Simulation summary

a-InZnO (In:Zn = 1:3), O atom (bonded to 1 In and 3 Zn; 3.37 Å from the defect) at an O vacancy (charge +2; the missing O was bonded to 4 Zn; nearest metals Zn at 1.9 Å, Zn at 2.1 Å, Zn at 2.4 Å, Zn at 2.9 Å and Zn at 2.9 Å) | HSE06 on r2SCAN geometries (remark: such values missed their lab check; a learned potential made the glass) | quadrupole coupling C_Q of ¹⁷O -2.99 MHz
a-GaZnO (Ga:Zn = 1:1), O atom (bonded to 3 Ga; 2.96 Å from the defect) at an O vacancy (charge 0; the missing O was bonded to 1 Ga and 2 Zn; nearest metals Ga at 1.5 Å, Zn at 1.6 Å, Zn at 1.7 Å, Zn at 3.5 Å and Zn at 3.6 Å) | HSE06 on r2SCAN geometries (remark: such values missed their lab check; a learned potential made the glass) | quadrupole coupling C_Q of ¹⁷O 5.84 MHz